First-principles data

When InGa2As3 (P63mc) is calculated with DFT-r2SCAN, the density is 5.382 g/cm³, the mean distance to the nearest neighbour is 2.486 Å, the lattice constant a is 4.096 Å, the lattice constant c is 20.34 Å and the mean distance from the As site to its 4 nearest neighbours is 2.522 Å. We ran DFT-r2SCAN on Pb4SbBiO (I4mm) and found that its density is 9.511 g/cm³, its mean distance to the nearest neighbour is 2.721 Å, its lattice constant a is 4.883 Å, its lattice constant c is 17.21 Å and its mean distance from the Pb site to its first shell of neighbours is 3.000 Å.